Simulation summary

r2SCAN+rVV10 predicts that NaRb$_{3}$S$_{8}$Th$_{3}$ in R$\bar{3}$m has a ΔE$_{hull}$ of 73 meV atom⁻¹, a cohesive energy of 5.11 eV/atom, a ρ$_{calc}$ of 4.45 g/cm^3 and a formation energy per atom including spin-orbit coupling of -1.956 eV/atom.

r2SCAN gives AgAu$_{2}$BaGa$_{2}$ in P$\bar{3}$m1 a shear modulus of 25.2 GPa, a Young's modulus (Y) of 67.4 GPa, a Poisson ratio (ν) of 0.34, a ρ$_{calc}$ of 9.54 g/cm^3, a hydrostatic bulk modulus of 67.9 GPa and a Ranganathan–Ostoja-Starzewski anisotropy index of 0.71.

r2SCAN gives LaO$_{3}$Pt in Pbcm a bulk modulus of 117 GPa.

r2SCAN+U gives Fe$_{2}$O$_{5}$Sr$_{3}$ in Cmmm a m$_{e}$*[001] of 0.23 m_e and an electron effective mass along the a axis of 0.75 m_e.